DFT results

According to LDA, tetragonal PbSnSeTe [P4/mmm, no. 123] (+2% [110] uniaxial strain) has an E_strained − E_unstrained of 4.650 meV per atom and a uniaxial stress (tension positive) of 2.561 GPa. According to PBEsol, HfO2 [P42/nmc] (-3.6% biaxial strain in the (100) plane) has an E_strained − E_unstrained of 32.27 meV per atom and an average in-plane stress (σxx + σyy)/2 (tensile > 0) of -13.89 GPa. According to PET-MAD-S 1.6 (machine-learned potential), CoNi3Ge2Si2 [Pm] (+1.5% biaxial strain in the (001) plane) has an E_strained − E_unstrained of 4.178 meV per atom and an average in-plane stress (σxx + σyy)/2 (tensile > 0) of 3.436 GPa. At the PBE level, monoclinic Ge₂ZrTiO₈ [P2, no. 3] (+1.5% (001) biaxial strain, out-of-plane dimension fixed) shows an E_strained − E_unstrained of 5.581 meV per atom and an average in-plane stress (σxx + σyy)/2 (tensile > 0) of 5.065 GPa. At the PET-OMat-S (machine-learned potential) level, an atomically thin sheet of GeBiSbTe₄ (+2% in-plane uniaxial strain perpendicular to the shortest lattice vector) shows an E_strained − E_unstrained of 1.602 meV per atom and a uniaxial stress (tension positive) of 1.068 N/m. At the PET-MAD-S 1.6+D3(BJ) (machine-learned potential) level, orthorhombic Ba₂ZrTiO₆ [Amm2, no. 38] (+2% (100) biaxial strain, out-of-plane dimension fixed) shows an E_strained − E_unstrained of 9.332 meV per atom and an average in-plane stress (σxx + σyy)/2 (tensile > 0) of 5.078 GPa. According to PBEsol, CuSbS2 [Pnma] (+1% uniaxial strain along [001], other dimensions held) has an E_strained − E_unstrained of 0.493 meV per atom and a uniaxial stress (tension positive) of 0.941 GPa. At the PBEsol level, trigonal Cd₄TeSSe₂ [P3m1, no. 156] (biaxially strained by -1.5% in the (0001) plane) shows an E_strained − E_unstrained of 3.487 meV per atom and an average in-plane stress (σxx + σyy)/2 (tensile > 0) of -1.232 GPa. According to PBE, cubic Sn₃SiC₄ [P4̄3m, no. 215] (biaxially strained by +1.5% in the (001) plane) has an E_strained − E_unstrained of 4.849 meV per atom and an average in-plane stress (σxx + σyy)/2 (tensile > 0) of 3.535 GPa. At the MEAM (force field) level, monoclinic NiFe [C2/m, no. 12] (+3% [010] uniaxial strain) shows an E_strained − E_unstrained of 6.654 meV per atom and a uniaxial stress (tension positive) of 5.890 GPa. At the PET-OMat-S (machine-learned potential) level, wurtzite-derived beta-CuGaO₂ (-1.5% (100) biaxial strain, out-of-plane dimension fixed) shows an E_strained − E_unstrained of 4.161 meV per atom and an average in-plane stress (σxx + σyy)/2 (tensile > 0) of -3.768 GPa. At the PBE level, a sheet of PtZrSSe3 (-1.5% biaxial strain in its plane) shows an E_strained − E_unstrained of 4.861 meV per atom and a mean in-plane 2D stress (positive = tensile) of -1.290 N/m. According to PET-OMat-S (machine-learned potential), trirutile ZnTa₂O₆ (uniaxially strained by -2.4% along [110], zero transverse strain) has an E_strained − E_unstrained of 7.918 meV per atom and a uniaxial stress (tension positive) of -9.198 GPa. At the PBEsol level, GeSi5N8 [R-3m] (-1.5% biaxial strain in the (0001) plane) shows an E_strained − E_unstrained of 9.796 meV per atom and an average in-plane stress (σxx + σyy)/2 (tensile > 0) of -12.27 GPa. According to PBEsol, orthorhombic Ba₃ZrTi₂O₉ [Amm2, no. 38] (biaxially strained by +1% in the (001) plane) has an E_strained − E_unstrained of 2.810 meV per atom and an average in-plane stress (σxx + σyy)/2 (tensile > 0) of 3.352 GPa. According to PBE+D3(BJ), AgSbCl4 [C2/m] (+1% biaxial strain in the (100) plane) has an E_strained − E_unstrained of 0.498 meV per atom and an average in-plane stress (σxx + σyy)/2 (tensile > 0) of 0.373 GPa. At the CHGNet 0.3.0 (machine-learned potential) level, orthorhombic CoWP [Pnma, no. 62] (+3% (001) biaxial strain, out-of-plane dimension fixed) (remark: doubtful: it relaxed to a cell whose proportions differ from the given one's by over 8%) shows an E_strained − E_unstrained of 24.89 meV per atom and an average in-plane stress (σxx + σyy)/2 (tensile > 0) of 10.48 GPa. According to GFN1-xTB (tight binding), orthorhombic W₂S₃Se [Pmm2, no. 25] (-1% [001] uniaxial strain) has an E_strained − E_unstrained of 1.064 meV per atom and a uniaxial stress (tension positive) of -1.982 GPa. According to MACE-MPA-0 (machine-learned potential), tetragonal RbLaAu₄O₈ [I4̄, no. 82] (biaxially strained by -1.2% in the (001) plane) has an E_strained − E_unstrained of 1.821 meV per atom and an average in-plane stress (σxx + σyy)/2 (tensile > 0) of -1.637 GPa. At the PET-OMat-S (machine-learned potential) level, Zr2GeSiO8 [P-4m2] (+1.5% biaxial strain in the (100) plane) shows an E_strained − E_unstrained of 3.537 meV per atom and an average in-plane stress (σxx + σyy)/2 (tensile > 0) of 1.572 GPa. At the PET-OMat-S (machine-learned potential) level, half-Heusler TaFeSb [F-43m] (+1% biaxial strain in the (001) plane, other dimensions held) shows an E_strained − E_unstrained of 4.606 meV per atom and an average in-plane stress (σxx + σyy)/2 (tensile > 0) of 4.119 GPa. According to PBEsol, sinoite (Si₂N₂O) (biaxially strained by -3% in the (010) plane) has an E_strained − E_unstrained of 21.75 meV per atom and an average in-plane stress (σxx + σyy)/2 (tensile > 0) of -9.434 GPa. At the PBE level, rhombohedral InGaZnO₄ [R3m, no. 160] (+0.8% [112̄0] uniaxial strain) shows an E_strained − E_unstrained of 0.321 meV per atom and a uniaxial stress (tension positive) of 1.164 GPa. At the PBEsol level, orthorhombic HfZrTi₂O₈ [C222, no. 21] (-1% [010] uniaxial strain) shows an E_strained − E_unstrained of 0.576 meV per atom and a uniaxial stress (tension positive) of -1.262 GPa. According to PBE, orthorhombic Cd₂HgS₃ [Imm2, no. 44] (biaxially strained by -1.5% in the (001) plane) has an E_strained − E_unstrained of 1.635 meV per atom and an average in-plane stress (σxx + σyy)/2 (tensile > 0) of -0.664 GPa. According to PBEsol, CuAl5 [P-3m1] (-1.5% uniaxial strain along [0001]) (remark: doubtful) has an E_strained − E_unstrained of 2.270 meV per atom. At the rigid-ion Morse (force field) level, monoclinic SnSi₂O₆ [C2, no. 5] (-0.5% [100] uniaxial strain) shows an E_strained − E_unstrained of 0.061 meV per atom and a uniaxial stress (tension positive) of -0.224 GPa. According to Stillinger-Weber (force field), cubic Cd₄S₃Se [P4̄3m, no. 215] (+1% [110] uniaxial strain) has an E_strained − E_unstrained of 0.768 meV per atom and a uniaxial stress (tension positive) of 0.962 GPa. At the PET-OMat-S+D3(BJ) (machine-learned potential) level, rhombohedral BaTiO₃ (+2.4% (0001) biaxial strain, out-of-plane dimension fixed) shows an E_strained − E_unstrained of 13.33 meV per atom and an average in-plane stress (σxx + σyy)/2 (tensile > 0) of 6.301 GPa. According to PBEsol, pyrite-type PtP₂ (biaxially strained by +1.5% in the (001) plane) has an E_strained − E_unstrained of 9.906 meV per atom and an average in-plane stress (σxx + σyy)/2 (tensile > 0) of 6.723 GPa. At the MACE-MPA-0 (machine-learned potential) level, orthorhombic La₂Co₃ [Cmce, no. 64] (+3% [100] uniaxial strain) shows an E_strained − E_unstrained of 1.661 meV per atom and a uniaxial stress (tension positive) of 0.865 GPa. According to PET-OMAD-S (machine-learned potential), monoclinic SnGeO₄ [P2/c, no. 13] (-3.6% (100) biaxial strain, out-of-plane dimension fixed) has an E_strained − E_unstrained of 42.66 meV per atom and an average in-plane stress (σxx + σyy)/2 (tensile > 0) of -19.48 GPa.